DFT results

Calculations on tetragonal Ni₇Pd₉ [#139] with LDA (remark: doubtful) yield an electronic density of states near the Fermi level (within about 0.4 eV) of 1.640 states/eV per atom, a spin polarization near the Fermi level of -47.18 % and a max. atomic spin moment ms of 0.797 μ_B.
Calculations on tetragonal CrPt₂Al [#123] (using the CrPt₂Ga cell parameters) with AM05 yield an electronic density of states near the Fermi level (within about 0.4 eV) of 0.451 states/eV per atom and a max. atomic spin moment ms of 3.429 μ_B.
Calculations on trigonal Ru₃Ag₂Mn₇ [#156] with r²SCAN (remark: doubtful) yield an electronic density of states near the Fermi level (within about 0.4 eV) of 0.729 states/eV per atom, a spin polarization near the Fermi level of -6.96 % and a max. atomic spin moment ms of 3.496 μ_B.
With OFR2, we obtain for trigonal TaNb₆WC₄ [#156] an electronic density of states near the Fermi level (within about 0.4 eV) of 0.420 states/eV per atom.
With GGA-PBEsol, we obtain for orthorhombic Ti₂RhNiAg₂Al₂ [#22] an electronic density of states near the Fermi level (within about 0.4 eV) of 0.708 states/eV per atom and an E − E(P4̄m2 ordering) of 79.25 meV/atom.
With WC, we obtain for PdTa2O6 [Cmmm] an electronic density of states near the Fermi level (within about 0.4 eV) of 0.400 states/eV per atom.
Calculations on tetragonal LaFe₄Al₈ [#139] (under 5 GPa) with GGA-PBEsol yield an electronic density of states near the Fermi level (within about 0.4 eV) of 0.619 states/eV per atom, a spin polarization near the Fermi level of -26.24 %, an arithmetic mean of the Voigt and Reuss shear moduli of 96.51 GPa, an isotropic Young's modulus in the Voigt–Reuss–Hill (VRH) scheme of 237.1 GPa, a single-crystal elastic constant C11 of 310.8 GPa and a single-crystal elastic constant C12 of 55.02 GPa.
Calculations on hexagonal Hf₆GeAs₂ [#189] (P6̄2m atomic arrangement with 50% mixed pairs) with MVS yield an electronic density of states near the Fermi level (within about 0.4 eV) of 0.319 states/eV per atom.